Computed values

decomposition of adsorbed CCHCHC(C)CC to adsorbed CCHCHC(C)C and adsorbed atomic carbon on the Ir(211) surface by RPBE//rev-vdW-DF2 → ETS − EIS, with the adsorbed reactant as initial state 1.89 eV
the reaction Ta(CH3)2NCl2* → Ta(CH3)2Cl2* + N* on N-terminated ε-TaN(10-11) by optB88-vdW//rev-vdW-DF2 (remark: the same calculation in rev-vdW-DF2 missed its lab check; a lower path, on which other bonds change too, may exist; the barrier may be too low, as DFT didn't follow the whole path) → ETS − EIS, with the adsorbed reactant as initial state 1.50 eV
*MoCl5 → *MoCl4 + *Cl on Mo(110) predosed with chlorine to 8.0 atoms nm⁻², slab cell with a surface area of 1.12 nm² by r2SCAN+rVV10//rev-vdW-DF2 (remark: the same calculation in rev-vdW-DF2 missed its lab check on clean surfaces' barriers; the layer rearranges into a higher form than its reference, and a lower one may exist; an adsorbed state may be short-lived; the barrier may be too high, as the path starts above the reactants' lowest state; the barrier may be too low, as DFT didn't follow the whole path) → ETS − EIS, with the adsorbed reactant as initial state 0.52 eV, reverse activation energy relative to the separately adsorbed products 0.70 eV
reaction (Cp)* → cyclo[CCHCHCHCH]* + H* on Si-terminated C54-TiSi2(111) by RPBE//rev-vdW-DF2 (remark: the surface itself rearranges) → ETS − EIS, with the adsorbed reactant as initial state 1.05 eV
the reaction cyclo[CH2CH2CH2CH2CH]* → cyclo[CH2CH2CH2CHCH]* + H* on Si-terminated PtSi(011) (axes b < a < c) by r2SCAN+rVV10//rev-vdW-DF2 (remark: the same calculation in rev-vdW-DF2 missed its lab check) → ETS − EIS, with the adsorbed reactant as initial state 1.23 eV
the reaction Zr(N(CH3)2)* → Zr* + N(CH3)2* on Si-terminated ZrSi2(021) (axes c < a < b) by r2SCAN+rVV10//rev-vdW-DF2 (remark: the same calculation in rev-vdW-DF2 missed its lab check; the barrier may be too low, as DFT didn't follow the whole path) → ETS − EIS, with the adsorbed reactant as initial state 1.47 eV
CH3CHCH2* → CH3CCH2* + H* step on the Ni-terminated δ-Ni2Si(100) slab (axes b < a < c) by r2SCAN+rVV10//rev-vdW-DF2 (remark: the same calculation in rev-vdW-DF2 missed its lab check) → ETS − EIS, with the adsorbed reactant as initial state 0.95 eV, apparent activation energy relative to the gas-phase reactant -0.60 eV
the reaction COH* → CO* + H* on N/Ti-terminated TiN(100) by rev-vdW-DF2 (remark: this method missed its lab check) → ETS − EIS, with the adsorbed reactant as initial state 0.77 eV
SiFI3(ads) → SiI3(ads) + F(ads) on Si-terminated tetragonal MoSi2(112) by optB88-vdW//rev-vdW-DF2 (remark: the same calculation in rev-vdW-DF2 missed its lab check; an adsorbate has partly split; the path may rise further; a lower path, on which other bonds change too, may exist; the barrier may be far too high, as the path may not begin at the reactant's lowest pose; only an estimate, as no saddle converged) → ETS − EIS, with the adsorbed reactant as initial state 1.92 eV
dissociation of adsorbed Mo(NH)F4 into adsorbed MoNF4 and H on Mo/N-terminated β-Mo2N(001) by r2SCAN+rVV10//rev-vdW-DF2 (remark: the same calculation in rev-vdW-DF2 missed its lab check) → ETS − EIS, with the adsorbed reactant as initial state 1.41 eV
the reaction SiF2CH3* → SiFCH3* + F* on Si-terminated IrSi(011) (axes b < a < c) by rev-vdW-DF2 (remark: this method missed its lab check) → ETS − EIS, with the adsorbed reactant as initial state 0.06 eV
the reaction Al(CH3CH(CH2)CH3)(Me-amd)* → Al(Me-amd)* + CH3CH(CH2)CH3* on Al/Rh-terminated RhAl(110), Me-amd: N,N'-dimethylacetamidinate by r2SCAN+rVV10//rev-vdW-DF2 (remark: the same calculation in rev-vdW-DF2 missed its lab check) → ETS − EIS, with the adsorbed reactant as initial state 0.55 eV
the reaction CH2CHCH2O* → CH2CHCH2* + O* on Cu(111) by optB88-vdW//rev-vdW-DF2 (remark: the same calculation in rev-vdW-DF2 missed its lab check) → ETS − EIS, with the adsorbed reactant as initial state 0.74 eV
CH2CNHCH2* → CH2CNHCH* + H* on Co(0001) by optB88-vdW//rev-vdW-DF2 (remark: the same calculation in rev-vdW-DF2 missed its lab check) → ETS − EIS, with the adsorbed reactant as initial state 0.46 eV
scission of surface-bound SiH(CH3)2 into surface-bound SiHCH3 and CH3 on W(110) by RPBE//rev-vdW-DF2 → ETS − EIS, with the adsorbed reactant as initial state 0.32 eV
scission of surface-bound CHCHO into surface-bound HCO and CH on Rh(211) by rev-vdW-DF2 (remark: this method missed its lab check) → ETS − EIS, with the adsorbed reactant as initial state 0.83 eV
SiH2Cl* → SiH2* + Cl* on Ru(0001) by r2SCAN+rVV10//rev-vdW-DF2 (remark: the same calculation in rev-vdW-DF2 missed its lab check) → ETS − EIS, with the adsorbed reactant as initial state 0.32 eV
bond scission of adsorbed SiHN(CH3)2 that gives N(CH3)2* and SiH* on the Si-terminated (111) surface of CoSi2 by r2SCAN+rVV10//rev-vdW-DF2 (remark: the same calculation in rev-vdW-DF2 missed its lab check) → ETS − EIS, with the adsorbed reactant as initial state 0.44 eV
the reaction C2H2* → 2 CH* on Ni/Si-terminated NiSi(010) (axes b < a < c) by optB88-vdW//rev-vdW-DF2 (remark: the same calculation in rev-vdW-DF2 missed its lab check; the barrier may be too low, as DFT didn't follow the whole path) → ETS − EIS, with the adsorbed reactant as initial state 1.16 eV, apparent activation energy relative to the gas-phase reactant -1.53 eV
the reaction SiBrN(CH3)2* → SiN(CH3)2* + Br* on Si-terminated Mo3Si(110) by rev-vdW-DF2 (remark: this method missed its lab check) → ETS − EIS, with the adsorbed reactant as initial state 0.43 eV
the reaction CCHCHCHC* → CCHCHCC* + H* on Al/Ni-terminated NiAl(110) by rev-vdW-DF2 (remark: this method missed its lab check; a much lower path may exist) → ETS − EIS, with the adsorbed reactant as initial state 2.03 eV
the reaction SiI2CH2CHCH2* → SiICH2CHCH2* + I* on Si-terminated NiSi2(111) by r2SCAN+rVV10//rev-vdW-DF2 (remark: the same calculation in rev-vdW-DF2 missed its lab check) → ETS − EIS, with the adsorbed reactant as initial state 0.56 eV
the reaction AlCpCl* → Al(Cp)* + Cl* on Al-terminated Al3Ti(110) by r2SCAN+rVV10//rev-vdW-DF2 (remark: the same calculation in rev-vdW-DF2 missed its lab check) → ETS − EIS, with the adsorbed reactant as initial state 0.26 eV
the reaction HI* → H* + I* on Co/Si-terminated CoSi(100) by r2SCAN+rVV10//rev-vdW-DF2 (remark: the same calculation in rev-vdW-DF2 missed its lab check; the saddle is mainly another motion than the bond's breaking; the slab's lower magnetic state isn't used) → ETS − EIS, with the adsorbed reactant as initial state 0.09 eV, apparent activation energy relative to the gas-phase reactant -0.77 eV